Calculated properties

CaO₆Sr₂W [C2/m]; r²SCAN; average distance between Sr and its 12 nearest neighbours: 2.930 angstrom
Al₂GaO₇P [Cm]; LDA; ΔH_f: -2.81 eV per atom
AlCaGaZn₂ [Imm2], on the lattice of LaZn2GaAl; MS2; calculated E_g: 0.00 eV
BaSeS [Cmcm]; PET-OMAD-S+D3(BJ) (machine-learned potential) (remark: without LO-TO splitting); highest-frequency Γ mode without LO–TO splitting: 357 cm-1